{"compound": "orthorhombic Sn3Ge2C3", "space_group": "Cmm2", "method": "PET-MAD-S 1.6 (machine-learned potential)", "remark": "doubtful: the cell and its end members may not have kept one structure", "energy of mixing from Sn3C5 and Sn3Ge5 in the P-43m structure [meV/atom]": 62.99}